crystal, case, method, remark, result
subsurface interstitial H under the Mo(111) surface, "the most weakly bound atom of an adsorbed layer of 15.5 H atoms/nm² (8 per cell), with the others left on the surface, most stable site 2.15 to 4.3 Å deep", rev-vdW-DF2, -, lowest of the three H normal-mode frequencies in a rigid host 1038 cm⁻¹; intermediate frequency among the three frozen-host vibrational modes of the hydrogen atom 1459 cm⁻¹; highest of the three H normal-mode frequencies in a rigid host 1511 cm⁻¹
an extra H atom in amorphous Cu60Zr40, "in one cell, at the most stable site, with nearby atoms Zr 2.07, Zr 2.12, Zr 2.12, Zr 2.14 Å away", r²SCAN, a learned potential made the glass, "lowest of the three normal-mode frequencies of hydrogen in a rigid host 922 cm⁻¹; partial-Hessian vibrational frequency (only the H atom displaced, middle of three modes) 1092 cm⁻¹; highest of the three normal-mode frequencies of hydrogen in a rigid host 1135 cm⁻¹"